1. P-62m SrP(10-10) on C2/c BiVO4(110), fit 2: r2SCAN+rVV10 with HSE06 band edges VBM of SrP relative to BiVO$_{4}$ 2.22 eV, CBM of SrP relative to BiVO$_{4}$ 0.215 eV
2. Mo0.5W0.5S2 on PtSeTe: r2SCAN+rVV10 E$_{b}$ 16.0 meV Å⁻², d$_{interlayer}$ 3.62 angstrom, interface dipole 0.104 eV
3. AlN(11$\bar{2}$0) grown on MgTiO$_{3}$(01$\bar{1}$2): r2SCAN+rVV10 ideal work of separation 3.13 J/m², minimum interfacial distance 1.80 angstrom, interface dipole 0.586 eV
4. V$_{2}$AlC(0001) grown on cubic ZnS(110), coincidence cell 3: r2SCAN+rVV10 (remark: this method failed a lab check: work of separation) ideal work of separation 2.62 J/m²
5. MoO$_{3}$(100) grown on DyNiSb(110): r2SCAN+rVV10 ideal work of separation 1.93 J/m², minimum interfacial distance 2.00 angstrom, interface dipole 2.75 eV
6. AlPb/a-HfO$_{2}$ interface: r2SCAN with HSE06 band edges (remark: a learned potential made the glass; doubtful) p-type Schottky barrier 4.23 eV
7. P42/mnm MgSb2O6(100) on I4/mmm Ba2SnO4(001): r2SCAN+rVV10 with HSE06 band edges VBM of MgSb$_{2}$O$_{6}$ relative to Ba$_{2}$SnO$_{4}$ -2.65 eV, CBM of MgSb$_{2}$O$_{6}$ relative to Ba$_{2}$SnO$_{4}$ -3.80 eV
8. Ta$_{5}$Si$_{3}$(211) grown on MgB$_{9}$N(10$\bar{1}$1): r2SCAN+rVV10 (remark: this method failed a lab check: work of separation) ideal work of separation 3.93 J/m²
9. GaLi$_{2}$Mg$_{2}$ [Cmcm, no. 63], partner: Mg(0001), face: (1 1 1): r²SCAN work of adhesion W$_{ad}$ on Mg(0001) (r2SCAN) 1.20 J/m²
10. Ag(111)/β-YF3-structured YF$_{3}$(010) interface: r2SCAN+rVV10 vertical distance across the interface 2.64 angstrom
11. rhombohedral MoS$_{2}$(0001) grown on Te$_{2}$O$_{5}$(001): r2SCAN+rVV10 ideal work of separation 0.238 J/m², minimum interfacial distance 3.13 angstrom, interface dipole -0.0682 eV
12. Y2Ga7 [C2/m], (221) surface: r²SCAN surface formation energy 0.89 J/m²
13. P63/mmc Ti(0001) on I4/mmm Ba4As2O(001): r2SCAN+rVV10 with HSE06 band edges (remark: this method failed a lab check: a barrier's change between two metals on one substrate) n-type Schottky barrier -0.0583 eV, p-type Schottky barrier 1.19 eV
14. ScSb(100)/cubic GaN(110) interface: r2SCAN+rVV10 with HSE06 band edges (remark: this method failed a lab check: a barrier's change between two metals on one substrate) n-type Schottky barrier 0.774 eV, p-type Schottky barrier 2.23 eV
15. Si(001) with a PtSi overlayer, with Al segregation: r2SCAN with HSE06 band edges (remark: this method failed a lab check: a barrier's change on adding atoms) n-type Schottky barrier 0.807 eV, p-type Schottky barrier 0.312 eV
16. SrGeTeO$_{6}$(11$\bar{2}$2) grown on Ag$_{5}$SbS$_{4}$(110): r2SCAN+rVV10 ideal work of separation 0.704 J/m², minimum interfacial distance 2.16 angstrom, interface dipole -0.183 eV
17. AlGaSb$_{2}$(001) with a ZrB$_{2}$ overlayer: r2SCAN with HSE06 band edges (remark: this method failed a lab check: a barrier's change between two contacts on one III–V crystal; this method failed a lab check: a barrier's change between two nitrides or other such compounds on Si or Ge) n-type Schottky barrier 0.573 eV, p-type Schottky barrier 0.275 eV
18. AuHf/a-Al$_{2}$O$_{3}$ interface: r²SCAN (remark: a learned potential made the glass) Φ$_{m}$,vac (separated metal slab) 3.84 eV, unrelaxed W$_{sep}$ 2.37 J/m²
19. MgS(100) grown on Cs$_{2}$Se$_{3}$(010): r2SCAN+rVV10 ideal work of separation 0.353 J/m², minimum interfacial distance 2.85 angstrom, interface dipole 1.93 eV
20. PtSi(101) grown on CdZnTe$_{2}$(100) [zincblende (110)]: r2SCAN+rVV10 minimum interfacial distance 2.71 angstrom, interface dipole 0.381 eV
21. ZnSe(110) grown on WSe$_{2}$(0001): r2SCAN+rVV10 ideal work of separation 0.241 J/m², minimum interfacial distance 3.52 angstrom, interface dipole 0.0690 eV
22. Bi2Te2S on TiNBr: r2SCAN+rVV10 (remark: unreliable, as it has next to no gap) E$_{b}$ 11.7 meV Å⁻², d$_{interlayer}$ 3.63 angstrom, interface dipole -0.0466 eV
23. AlPO$_{4}$(0001) grown on rhombohedral Al$_{2}$O$_{3}$(0001): r2SCAN+rVV10 ideal work of separation 3.05 J/m², minimum interfacial distance 1.72 angstrom, interface dipole 2.19 eV
24. SrF$_{2}$(111) grown on BaTe$_{2}$(112), coincidence cell 2: r2SCAN+rVV10 ideal work of separation 0.402 J/m², minimum interfacial distance 2.62 angstrom, interface dipole -0.552 eV